Calculated properties

Fe4B3 in No. 15, [001], [010] shear strain component = +3%
functional: MACE-MPA-0 (machine-learned potential)
strain energy per atom: 3.047 meV/atom
shear stress σs: 3.823 GPa

Ge2Sb2Se5 in No. 8, uniaxial [100] strain of +0.5%
functional: r²SCAN
remark: doubtful: the cells may differ in a second way, such as a distortion that only some of them made, so their differences needn't come from the stated change
strain energy per atom: 1.122 meV/atom
axial stress under uniaxial loading (tensile positive): -0.822 GPa